## amorphous SiO2 slab terminated by 4.1 F per nm², butanethiol adsorbed, 1.45 nm² cell
transition-state theory on optB88-vdW//r2SCAN+rVV10 results
remark: not checked against measurements; one patch of a glass that a learned potential made; the slab has a lower form
activation energy for molecular desorption from the Arrhenius equation at 250 °C: 0.74 eV
log10 k_des (k_des in s⁻¹) for desorption of the intact molecule at 150 °C: 8.2
log10 k_des (k_des in s⁻¹) for desorption of the intact molecule at 250 °C: 9.9
log10 k_des (k_des in s⁻¹) for desorption of the intact molecule at 350 °C: 11.0
log10 k_des (k_des in s⁻¹) for desorption of the intact molecule at 450 °C: 11.8

## W(110) (clean surface), 3-hexyne adsorbed, 1.13 nm² cell
transition-state theory on optB88-vdW//r2SCAN+rVV10 results
remark: not checked against measurements
activation energy for molecular desorption from the Arrhenius equation at 250 °C: 4.28 eV
log10 k_des (k_des in s⁻¹) for desorption of the intact molecule at 150 °C: -31.9
log10 k_des (k_des in s⁻¹) for desorption of the intact molecule at 250 °C: -22.2
log10 k_des (k_des in s⁻¹) for desorption of the intact molecule at 350 °C: -15.6
log10 k_des (k_des in s⁻¹) for desorption of the intact molecule at 450 °C: -10.8

## Ru(0001) (clean surface), HfCl4 adsorbed on a full inhibitor layer of acetylacetone (enol) (bound by Hacac → C5H7O2* + ½ H2; 2.5 per nm²), less one molecule per cell,, 1.57 nm² cell
transition-state theory on rev-vdW-DF2//r2SCAN+rVV10 results
remark: not checked against measurements; with estimated vibrations
activation energy for molecular desorption from the Arrhenius equation at 250 °C: 1.22 eV
log10 k_des (k_des in s⁻¹) for desorption of the intact molecule at 150 °C: 3.0
log10 k_des (k_des in s⁻¹) for desorption of the intact molecule at 250 °C: 5.8
log10 k_des (k_des in s⁻¹) for desorption of the intact molecule at 350 °C: 7.7

## a-Si3N4 with an areal density of 4.3 per nm² for NH2 and 4.3 per nm² for NH, tris(tert-butoxy)(hydroxy)silane adsorbed, 1.16 nm² cell
transition-state theory on HSE06-D3(BJ)//r2SCAN+rVV10 results
remark: not checked against measurements; crowded by its periodic images; one patch of a glass that a learned potential made; the slab has a lower form
activation energy for molecular desorption from the Arrhenius equation at 250 °C: 1.49 eV
log10 k_des (k_des in s⁻¹) for desorption of the intact molecule at 150 °C: 1.8
log10 k_des (k_des in s⁻¹) for desorption of the intact molecule at 250 °C: 5.3
log10 k_des (k_des in s⁻¹) for desorption of the intact molecule at 350 °C: 7.6
log10 k_des (k_des in s⁻¹) for desorption of the intact molecule at 450 °C: 9.2